DFT results

| Crystal | Symmetry | Theory | Remark | Top optical phonon [cm⁻¹] |
|---|---|---|---|---|
| GeBiTe$_2$Se | No. 5 | LDA | without LO-TO splitting | 294 |